DFT results

Gd2CCl (R-3m) by r²SCAN -> average volume per atom 20.3 Å³ per atom